## CrTi2ZrN4 (space group I4/mmm), neutral Cr vacancy, 32-atom cell, from the pure elements
r²SCAN results
defect formation energy: 0.30 eV